| Compound | Symmetry | System | Theory | Result |
|---|---|---|---|---|
| BaZn₃ScGaO₇ (112̄0) surface | P6₃mc, #186 | terminated by a half layer of Zn₂O₄, with BaZnScGaO₃ beneath | r2SCAN | position of filled surface states above the valence band edge 0.33 eV; directionally averaged tensile surface stress -0.2 N/m |
| SrS3 | P-421m | (101) surface, ending in S over Sr, from the bulk band edges | HSE06 | E_vac − E_VBM 5.38 eV |
| AgGaTeS (011) surface | I2₁2₁2₁, #24 | S-terminated, with Ga beneath, from the bulk band edges | r2SCAN+rVV10 | electron affinity (EA) 4.61 eV |
| BaSr2TiO5 | Immm | (012) surface, ending in Sr over BaTiO5, from the bulk band edges | r2SCAN | electron affinity (EA) 1.26 eV |
| LiMo₃O₄(PO₄)₃ (010) surface | P1̄, #2 | terminated by 2 O (out of 3 O), with O, O (out of 3 O) and 2 P beneath, from the bulk band edges | r2SCAN+U | electron affinity (EA) 7.22 eV |
| KCdSb | P4/nmm | interstitial Sb, in the growth that favours it most | r2SCAN+rVV10 with HSE06 band edges | formation energy at the VBM for charge state +2 2.33 eV; formation energy at the VBM for charge state +1 1.99 eV; formation energy at the VBM for charge state 0 2.34 eV; formation energy at the VBM for charge state -1 2.82 eV |
| Zr₂ON₂ | P1, #1 | F_O, site 1a at 0.02 0.75 0.03 | HSE06 | (0/+1) charge transition level above the VBM 2.64 eV; (0/+1) charge transition level below the CBM 0.01 eV |
| Nb0.5V0.5 | Im-3m | random alloy | r2SCAN | enthalpy of mixing 64.6 meV/atom; ΔH_mix/[x(1 − x)] 0.258 eV per shared site; theoretical density 7.60 g cm⁻³; V/V_Vegard − 1 1.3 % |